Simulation summary

A (011)-oriented surface of Br3CsCu in No. 20 (terminated by half a plane of Br over CuBr, from the bulk band edges) was studied in HSE06, where its electron affinity χ equals 5.23 eV. Within r2SCAN, the (100) surface of MnZr2Se4 in C2/m (ending in half a plane of Mn over 2 Se) is found to have a shift of the outer Mn atoms toward the vacuum, relative to the slab midplane of -0.50 Å. A (001)-oriented surface of P4S13V2 in No. 2 (terminated by S over S) was studied in r²SCAN+rVV10, where its specific surface energy equals 0.26 J/m2. The (100) surface of Ba5Si8O21 in C2/c (ending in O over Ba, from the bulk band edges) was studied in HSE06, where its electron affinity χ equals 0.96 eV.